First-principles data

La<sub>2</sub>OSe<sub>2</sub> [Cmcm]
functional: Hartree-Fock
median optical excitation energy: 12.20 eV

Ca-Ag-Zn compound Ca<sub>2</sub>Ag<sub>5</sub>Zn<sub>2</sub> [P4/mmm], Cd-on-Zn substitution (Cd<sub>Zn</sub>), substitution level 1/8
functional: DFT-PBEsol
substitution energy E<sub>sub</sub>: 0.19 eV

indium sulfide (In<sub>2</sub>S<sub>3</sub>) [Cmc2<sub>1</sub>], freestanding sheet, thickness of 2 layers
functional: r²SCAN+D3(BJ)
VBM depth below vacuum: 6.91 eV

Cs2OsO2F4 [C2/m], (010) surface, 6.3 Å film
functional: DFT-r2SCAN
calculated E<sub>g</sub>^dir: 1.614 eV

zinc molybdenum fluoride (ZnMoF<sub>6</sub>) [R-3], (11-20) slab, film 13.0 angstroms in thickness
functional: DFT-PBEsol
surface formation energy: 0.48 J m-2

tin zinc telluride (SnZnTe<sub>2</sub>) [P6<sub>3</sub>mc], freestanding sheet, thickness of 2 layers
functional: HSE06+D3(BJ)
calculated VBM–CBM gap: 0.64 eV

CaPS<sub>3</sub> [R-3], freestanding sheet, 1 layer thick
functional: rVV10
E<sub>f</sub>: -1.09 eV atom⁻¹

tungsten titanium oxide (WTiO<sub>4</sub>) [P2<sub>1</sub>], (0 0 1) slab, film 5.1 angstroms in thickness
functional: WC
electron affinity (EA): 5.57 eV